Simulation summary

Calculations on the (001) surface of Ni in Fm-3m (10.4 Å film) with PBEsol yield a surface energy of 2.64 J/m2. Experiment gives Ni (Fm-3m) a mean surface energy of 2.28 J/m² (crystal-vapor).
Calculations on the AlTlPAs(11-20) surface in P3m1 (d_slab = 6.2 Å) with PBE+D3 (remark: doubtful: it includes the strain energy of another functional's geometry) yield a surface energy of 0.56 J/m2.
Calculations on the alpha-quartz SiO2(0001) surface (d_slab = 16.3 Å) with PBEsol yield a surface energy of 2.38 J/m2. Experiment gives SiO2 (quartz, P3121) a mean surface energy of 0.78 J/m² (powder).
Calculations on the GaHf2(101) surface in I4/mcm (d_slab = 10.4 Å) with PBE yield a surface energy of 1.81 J/m2.